Calculations on the solute Zn on the (111) surface of Cu (Fm-3m) (unreconstructed, with the B step (close-packed, with a triangular microfacet), on the vicinal (332) surface with terraces 11.7 Å wide, one Zn per 7.6 Å of step) with r2SCAN+rVV10 on rescaled PBEsol geometries (remark: this method missed its lab check; sensitive to the k-mesh) yield a step-edge binding energy Eb (most favourable terrace site to most favourable step site, positive for attraction to the step) of 0.08 eV, a ΔE_step per unit step length (Zn, terrace → step) of -10 meV/Å, a log₁₀(θ_step/θ_terrace) for the most favorable step and terrace sites in the dilute Boltzmann limit at 25 °C of 1.3, a log₁₀(θ_step/θ_terrace) for the most favorable step and terrace sites in the dilute Boltzmann limit at 200 °C of 0.8 and a log₁₀(θ_step/θ_terrace) for the most favorable step and terrace sites in the dilute Boltzmann limit at 400 °C of 0.6.